Crystal	Theory	Remark	Activation barrier from the adsorbed reactant [eV]	Energy of the transition state relative to the gas-phase reactant [eV]
the reaction cyclo[CH2CH2CH2CH2CH2]* → cyclo[CH2CH2CH2CH2CH]* + H* on Ru(10-15)	rev-vdW-DF2	this method missed its lab check	0.18	-0.61